DFT results

| Compound | System | Functional | Remark | Result |
|---|---|---|---|---|
| initially clean Cu(111) with 6.1 N atoms added per nm² | recoil ejection of CuN from the surface, kick along the outward normal to the group CuN as a whole with ligands that it shared with its neighbours, which has 5 Cu-Cu, 1 Cu-N and 3 N-Cu bonds to the surface and whose Cu is outermost, 0.66 nm² cell at 0 K, one trajectory after a recoil of 8.445 eV | r2SCAN molecular dynamics | - | potential energy change at 12.96 fs 1.21 eV; potential energy change at 25.81 fs 2.89 eV; potential energy change at 40.36 fs 4.04 eV; potential energy change at 65.44 fs 5.33 eV; potential energy change at 96.31 fs 6.57 eV; potential energy change at 135.61 fs 6.15 eV |
| monoclinic HfO₂(1̄11), starting from the bare surface, with 2 Cl put in place of O at 3.1 per nm² | recoil ejection of Hf from the surface, Hf kicked along the outward surface normal with 22.56 eV, bonded by 5 Hf-O and 1 Hf-Cl bonds, 2.63 Å beneath the topmost atom, 1.31 nm² supercell, T = 0 K, single trajectory | r2SCAN molecular dynamics | may be off, as the trajectory didn't conserve energy well | potential energy change at 456.04 fs 16.27 eV |
| mixed H/F-terminated Si(111) obtained by exchanging 7.8 H per nm² for F on the fully H-capped top Si atoms | one impact of a neutral 25 eV Ar atom, vertical incidence, aimed 0.1 Å from the highest Si, line passing 0.10 Å from an F at z = +1.6 Å and 0.10 Å from an Si at z = 0 (z up from the top), slab 0 K, depth below the host's top atom, negative above | r2SCAN molecular dynamics | one trajectory, not a mean | potential energy change at 342.7 fs 10.89 eV; potential energy change at 510.7 fs 9.86 eV |
| a-SiO₂ bearing 4.1 Si–CH₃ groups per nm² | one impact of a neutral 50 eV Ar atom, θ_i = 0°, impact parameters 0.98 Å to H (1.2 Å above the top) and 1.54 Å to H (1.4 Å above the top), T = 0 K, depth zero at the host's topmost atom and positive inward | r2SCAN molecular dynamics | the total energy wasn't well conserved; one trajectory, not a mean; a learned potential made the glass | potential energy change at 27.8 fs 10.77 eV; potential energy change at 33 fs 10.43 eV; potential energy change at 60.3 fs 18.92 eV; potential energy change at 103.3 fs 23.95 eV; potential energy change at 187.6 fs 21.20 eV; potential energy change at 269.8 fs 16.50 eV |